DFT results

Task: estimate the r2SCAN+U+rVV10 result for FeTiI4 (P-1).
Answer: mass density 5.08 g/cm³

Q: What does r2SCAN+U give for MnPdF6 (R-3)?
A: The mass density is 4.55 g/cm³ and the energy above the lowest-energy combination of other phases is -12 meV/atom.

Task: estimate the DFT (PBE) result for NaBa2CuO4 (I4/mmm).
Answer: mass density 5.38 g/cm³, energy above the lowest-energy combination of other phases -38 meV/atom and cohesive energy 4.41 eV atom⁻¹

Q: What does r2SCAN meta-GGA give for ordered Cs0.5Na0.5H (C2/c)?
A: The mass density is 2.67 g/cm³ and the cohesive energy is 1.85 eV atom⁻¹.

Task: estimate the r2SCAN meta-GGA result for BaCa2Cd4Zn2 (Imma).
Answer: mass density 5.61 g/cm³, cohesive energy 1.80 eV atom⁻¹ and density of states at the Fermi energy 0.56 per eV per atom

Q: What does r2SCAN meta-GGA give for Zr2Ru (I4/mcm)?
A: The mass density is 7.76 g/cm³, the energy above the lowest-energy combination of other phases is 85 meV/atom, the cohesive energy is 6.29 eV atom⁻¹ and the density of states at the Fermi energy is 0.85 per eV per atom.

Q: What does r2SCAN meta-GGA give for TlIn5S8 (C2/m)?
A: The mass density is 5.14 g/cm³, the energy above the lowest-energy combination of other phases is 8 meV/atom and the cohesive energy is 3.44 eV atom⁻¹.

Q: What does r2SCAN+rVV10 give for KLaGeSe4 (P21)?
A: The mass density is 4.57 g/cm³, the energy above the lowest-energy combination of other phases is -28 meV/atom and the cohesive energy is 4.24 eV atom⁻¹.

Task: estimate the r2SCAN meta-GGA result for Mo2IrB2 (Pnnm) (no spin).
Answer: mass density 12.04 g/cm³, cohesive energy 6.58 eV atom⁻¹ and density of states at the Fermi energy 0.47 per eV per atom

Q: What does DFT (PBE) give for Tl3AsSe3 (R3m) (no spin)?
A: The mass density is 6.98 g/cm³ and the cohesive energy is 2.73 eV atom⁻¹.
Measurements on Tl3AsSe3 (R3m) find a density of 7.7 g/cm³.

Q: What does r2SCAN meta-GGA give for Pd2Tl2Pb13 (I4/m)?
A: The mass density is 11.15 g/cm³, the energy above the lowest-energy combination of other phases is 52 meV/atom, the cohesive energy is 2.92 eV atom⁻¹ and the density of states at the Fermi energy is 0.48 per eV per atom.

Q: What does r2SCAN meta-GGA give for ThNbAsH (P4/nmm)?
A: The mass density is 9.36 g/cm³, the energy above the lowest-energy combination of other phases is 131 meV/atom, the cohesive energy is 5.20 eV atom⁻¹ and the density of states at the Fermi energy is 0.52 per eV per atom.

Task: estimate the r2SCAN meta-GGA result for SrMnGe2 (I-4m2).
Answer: mass density 5.41 g/cm³, energy above the lowest-energy combination of other phases 40 meV/atom, cohesive energy 3.70 eV atom⁻¹ and density of states at the Fermi energy 0.30 per eV per atom

Task: estimate the r2SCAN meta-GGA result for ThHfON2 (Pnma).
Answer: mass density 10.92 g/cm³, energy above the lowest-energy combination of other phases 62 meV/atom and cohesive energy 7.47 eV atom⁻¹

Task: estimate the r2SCAN+rVV10 result for Pm3Y2S4 (P-3m1).
Answer: mass density 5.68 g/cm³, energy above the lowest-energy combination of other phases 11 meV/atom and density of states at the Fermi energy 0.45 per eV per atom

Task: estimate the r2SCAN meta-GGA result for CaYb2Mg3Si3 (Amm2).
Answer: mass density 4.57 g/cm³, energy above the lowest-energy combination of other phases 7 meV/atom, cohesive energy 3.33 eV atom⁻¹ and density of states at the Fermi energy 0.09 per eV per atom

Task: estimate the DFT (PBE) result for inverse trirutile Cr2TeO6.
Answer: mass density 5.65 g/cm³, energy above the lowest-energy combination of other phases 66 meV/atom and cohesive energy 4.80 eV atom⁻¹

Q: What does DFT (PBE) give for K2ZrP2 (Ibam)?
A: The mass density is 2.36 g/cm³, the energy above the lowest-energy combination of other phases is 44 meV/atom and the cohesive energy is 3.70 eV atom⁻¹.

Q: What does r2SCAN meta-GGA give for Ca2CrOsO6 (P21/c)?
A: The mass density is 6.25 g/cm³, the energy above the lowest-energy combination of other phases is -43 meV/atom and the cohesive energy is 5.72 eV atom⁻¹.

Task: estimate the r2SCAN+rVV10 result for LaPdBi (P63mc).
Answer: mass density 9.68 g/cm³, energy above the lowest-energy combination of other phases 43 meV/atom, cohesive energy 4.79 eV atom⁻¹ and density of states at the Fermi energy 0.07 per eV per atom

Task: estimate the r2SCAN meta-GGA result for osarsite (OsAsS).
Answer: mass density 9.91 g/cm³, energy above the lowest-energy combination of other phases 85 meV/atom and cohesive energy 5.00 eV atom⁻¹
Experimentally, OsAsS (P21/c) has a density of 10.03 g/cm³ (arsenopyrite type, 298 K, X-ray density).

Q: What does r2SCAN meta-GGA give for LiRhPb6 (R-3)?
A: The mass density is 10.06 g/cm³, the energy above the lowest-energy combination of other phases is 84 meV/atom, the cohesive energy is 3.06 eV atom⁻¹ and the density of states at the Fermi energy is 0.44 per eV per atom.

Q: What does r2SCAN meta-GGA give for LaSbTe (P4/nmm)?
A: The mass density is 6.80 g/cm³, the energy above the lowest-energy combination of other phases is 8 meV/atom, the cohesive energy is 4.39 eV atom⁻¹ and the density of states at the Fermi energy is 0.22 per eV per atom.

Task: estimate the r2SCAN meta-GGA result for Zr6Ti7B16 (Immm).
Answer: mass density 5.38 g/cm³, energy above the lowest-energy combination of other phases 50 meV/atom, cohesive energy 6.60 eV atom⁻¹ and density of states at the Fermi energy 0.37 per eV per atom

Task: estimate the r2SCAN meta-GGA result for Ag2SiP2 (I-42d).
Answer: mass density 5.53 g/cm³, energy above the lowest-energy combination of other phases -15 meV/atom and cohesive energy 3.55 eV atom⁻¹

Task: estimate the r2SCAN meta-GGA result for Sr2Ti2Sb2OF2 (I4/mmm).
Answer: mass density 5.30 g/cm³ and density of states at the Fermi energy 0.24 per eV per atom

Q: What does r2SCAN meta-GGA give for ZrFe4Al8 (I4/mmm)?
A: The mass density is 4.81 g/cm³, the energy above the lowest-energy combination of other phases is -30 meV/atom, the cohesive energy is 4.46 eV atom⁻¹ and the density of states at the Fermi energy is 0.42 per eV per atom.

Q: What does r2SCAN+rVV10 give for Na2LaBiTe4 (C2)?
A: The mass density is 5.61 g/cm³, the energy above the lowest-energy combination of other phases is 31 meV/atom and the cohesive energy is 3.48 eV atom⁻¹.

Task: estimate the DFT (PBE) result for MgCo2Ga5 (Pnnm).
Answer: mass density 6.32 g/cm³, energy above the lowest-energy combination of other phases -11 meV/atom, cohesive energy 3.36 eV atom⁻¹ and density of states at the Fermi energy 0.45 per eV per atom

Task: estimate the DFT (PBE) result for YScAl2O6 (C2/c).
Answer: mass density 3.93 g/cm³, energy above the lowest-energy combination of other phases 17 meV/atom and cohesive energy 6.68 eV atom⁻¹

Task: estimate the DFT (PBEsol) result for LaAuAl (Pnma).
Answer: mass density 9.05 g/cm³ and density of states at the Fermi energy 0.67 per eV per atom

Task: estimate the r2SCAN meta-GGA result for Na5LuO4 (C2).
Answer: mass density 3.85 g/cm³, energy above the lowest-energy combination of other phases 82 meV/atom and cohesive energy 4.06 eV atom⁻¹